Simulation summary

formula  space group  system  theory  remark  specific surface energy [J/m^2]
cubic Al1 Pt1 Ta1  F-43m  (110) slab, 10.6 Å thick film  WC  doubtful: it includes the strain energy of another functional's geometry  2.71
tetragonal F4 Li1 Y1  I4_1/a  (001) slab, 10.7 Å thick film  r2SCAN+rVV10  -  0.96
hexagonal Sr1 Zn2  P6_3/mmc  (10-10) slab, 10.0 Å thick film  SevenNet-0 (machine-learned potential)  -  0.32
Hf2N  P-3m1  (10-10) surface, 11.1 Å film  r²SCAN  -  2.77
tetragonal Cu1 Li2 Sn2  I4_1/amd  (101) slab, 8.6 Å thick film  rev-vdW-DF2  doubtful: it includes the strain energy of another functional's geometry  0.82
tetragonal Ag1 Pt2 Zn2  P4/mbm  (100) slab, 11.0 Å thick film  r2SCAN+SOC  -  1.63
tetragonal Al1 Cu4 Y5  P4/mmm  (110) slab, 4.9 Å thick film  HSE  doubtful: it includes the strain energy of another functional's geometry  1.14
trigonal Bi1 K1 S2  P-3m1  (10-10) slab, 7.0 Å thick film  PET-OMAD-S (machine-learned potential)  -  0.30
trigonal Ce1 Cu2 Li1 P2  P-3m1  (11-20) slab, 7.9 Å thick film  PBEsol+SOC  -  1.27
tetragonal Ag2 Cu1 In1 Se4  I-42m  (100) slab, 7.1 Å thick film  PET-OMAD-S (machine-learned potential)  -  0.26
rhombohedral Hg1 Mg2 Se5 Zn2  R3m  (11-20) slab, 6.2 Å thick film  HSE03  doubtful: it includes the strain energy of another functional's geometry  0.37
Pd6ZnSi  I4/mmm  (100) surface, 6.1 Å film  GGA-PBEsol  -  1.60
layered perovskite Sr2RuO4  I4/mmm  (100) slab, 7.7 Å thick film  r²SCAN  -  1.19
orthorhombic Ca1 Cu1 O2  Cmmm  (110) slab, 18.9 Å thick film  GGA-PBEsol  -  1.19
Ti4MoC4  I4/m  (001) surface, 6.5 Å film  HSEsol+SOC  doubtful: it includes the strain energy of another functional's geometry  1.99
hexagonal Ga3 Ge1 Pd2 Y3  P-62m  (10-10) slab, 19.1 Å thick film  GGA-PBEsol  -  1.46
tetragonal Ga5 Mo1 Sc2  I4mm  (100) slab, 6.1 Å thick film  r²SCAN  -  1.34
hexagonal Al1 Ca1 Cu2  P6_3/mmc  (10-10) slab, 10.9 Å thick film  HSE  doubtful: it includes the strain energy of another functional's geometry  1.31
CuZn2P2O8  P-1  (001) surface, 12.3 Å film  GGA-PBEsol  -  0.30
monoclinic Hg2 S1 Te3 Zn2  Cm  (010) slab, 8.7 Å thick film  GGA-PBEsol  -  0.19
tetragonal Ba2 Ni1 O4  I4/mmm  (001) slab, 19.3 Å thick film  OFR2  doubtful: it includes the strain energy of another functional's geometry  0.35
CuClI  P-1  (100) surface, 8.1 Å film  DFT-LDA  doubtful: it includes the strain energy of another functional's geometry  0.46
tetragonal Pt1 Zn3  I4/mmm  (100) slab, 5.7 Å thick film  r²SCAN  -  1.34
orthorhombic Cu1 Mo1 O4  Cmcm  (100) slab, 8.4 Å thick film  GGA-PBEsol  -  1.18
monoclinic Ag1 Ga1 Te3 Zn1  Cm  (010) slab, 10.8 Å thick film  HSE  -  0.22
orthorhombic Mo1 P1 Rh1  Pnma  (010) slab, 5.8 Å thick film  r2SCAN+rVV10  -  2.74
tetragonal Bi1 Sc3 Te2  I4/mmm  (110) slab, 11.7 Å thick film  GGA-PBEsol  -  0.37
monoclinic Au1 Fe2 Pd8  C2/m  (001) slab, 11.8 Å thick film  r²SCAN  -  1.89
monoclinic N5 O1 Zr6  C2/m  (010) slab, 14.5 Å thick film  r²SCAN  -  3.01
Ba2CaNbO6  C2/m  (010) surface, 11.9 Å film  r²SCAN  -  1.03
trigonal ordered Cd0.5Hg0.5Te  P3m1  (11-20) slab, 9.2 Å thick film  GGA-PBEsol  -  0.18
monoclinic La3 Pd2 Sn4  C2/m  (010) slab, 9.4 Å thick film  PET-OMat-S (machine-learned potential)  -  0.84